{"formula": "BiCu2F6", "sg": "No. 12", "xc": "DFT-r2SCAN", "vibrational contribution to the free energy at 50 K [meV/atom]": 37, "vibrational contribution to the free energy at 100 K [meV/atom]": 33, "vibrational contribution to the free energy at 200 K [meV/atom]": 14, "vibrational contribution to the free energy at 298 K [meV/atom]": -14, "vibrational contribution to the free energy at 600 K [meV/atom]": -142, "vibrational contribution to the free energy at 1000 K [meV/atom]": -371}
{"formula": "L21 Fe2VAl", "xc": "DFT-r2SCAN", "max. polar LO freq. [cm^-1]": 436}
{"formula": "BeCdSn2As4", "sg": "No. 82", "case": "600 K", "xc": "r²SCAN+rVV10", "lattice heat conductivity [W/m·K]": 5.2, "k_L (no isotope scattering) [W/m·K]": 5.3, "lattice thermal conductivity at a crystallite size of 100 nm [W/m·K]": 2.8, "thermal diffusivity of the lattice [mm²/s]": 3.2, "C_V/V [MJ/(m³ K)]": 1.63, "heat-capacity-weighted phonon–phonon linewidth in per cent of frequency": 1.7}
{"formula": "LaCuO2", "sg": "No. 194", "case": "300 K", "xc": "DFT-r2SCAN", "lattice heat conductivity [W/m·K]": 14, "k_L (no isotope scattering) [W/m·K]": 14, "lattice thermal conductivity at a crystallite size of 100 nm [W/m·K]": 6.1, "thermal diffusivity of the lattice [mm²/s]": 7.2, "C_V/V [MJ/(m³ K)]": 1.93, "heat-capacity-weighted phonon–phonon linewidth in per cent of frequency": 2.6}
{"formula": "Lu2Ru2O7", "sg": "Fd-3m", "case": "at 300 K", "xc": "DFT-r2SCAN", "median mean free path of heat carriers [nm]": 48, "median heat-carrier speed [km/s]": 3.0, "median τ of heat-carrying phonons [ps]": 15}
{"formula": "CaMg2As2", "sg": "No. 164", "xc": "DFT-r2SCAN", "temperature coefficient of the valence band edge at room temperature (fixed lattice) [meV/K]": 0.10, "zero-point shift ΔE_VBM without lattice expansion [meV]": 30, "VB edge energy shift ΔE_v at room temperature excluding lattice expansion [meV]": 48}
{"formula": "Pb2(SeO4)F2", "sg": "No. 15", "xc": "DFT-r2SCAN", "specific isochoric heat capacity c_v at T = 298 K [kJ/(kg K)]": 0.310}
{"formula": "Cu2Ga2Te3S", "sg": "No. 5", "case": "electrons as charge carriers", "xc": "r²SCAN+SOC", "remark": "The undoped crystal's own electrons and holes change the coefficient by 10 μV/K or more up to 10¹⁸ per cm³ at 900 K, and the second set's often at heavier doping and lower temperature too. Those values hang on the gap, and on giving electrons and holes the same relaxation time. r2SCAN usually makes a gap too narrow. HSE06 gives these bands a gap of 1.36 eV", "peak relaxation-time-normalized power factor at room temperature [×10¹⁰ W/(m K² s)]": 7.5, "peak relaxation-time-normalized power factor at 600 K [×10¹⁰ W/(m K² s)]": 25, "peak relaxation-time-normalized power factor at 900 K [×10¹⁰ W/(m K² s)]": 44}
{"formula": "Mg5CdO6", "sg": "C2/m", "case": "at 300 K", "xc": "DFT-r2SCAN", "3rd-order/2nd-order force ratio in percent for thermal displacements with classical statistics": 14, "four-phonon scattering as a percentage of all scattering of heat-carrying phonons": 7}
{"formula": "Sr2HfS4", "sg": "No. 55", "case": "hole transport", "xc": "HSE06+SOC", "Seebeck coefficient at 600 K and a carrier concentration of 1e+18 cm⁻³ [uV/K]": 576, "Seebeck coefficient at 600 K and a carrier concentration of 1e+19 cm⁻³ [uV/K]": 380, "Seebeck coefficient at 600 K and a carrier concentration of 1e+20 cm⁻³ [uV/K]": 201, "Seebeck coefficient at 600 K and a carrier concentration of 1e+21 cm⁻³ [uV/K]": 79}
{"formula": "anti-La2O3-type Mg3Sb2", "case": "electrons as charge carriers", "xc": "HSE06+SOC", "Seebeck coefficient at 600 K and a carrier concentration of 1e+18 cm⁻³ [uV/K]": -501, "Seebeck coefficient at 600 K and a carrier concentration of 1e+19 cm⁻³ [uV/K]": -378, "Seebeck coefficient at 600 K and a carrier concentration of 1e+20 cm⁻³ [uV/K]": -196, "Seebeck coefficient at 600 K and a carrier concentration of 1e+21 cm⁻³ [uV/K]": -70}
{"formula": "Ba2Ta2O7", "sg": "No. 63", "case": "electrons as charge carriers", "xc": "HSE06+SOC", "maximum power factor divided by relaxation time at room temperature with a Seebeck coefficient magnitude of at least 100 μV/K [×10¹⁰ W/(m K² s)]": 4.8}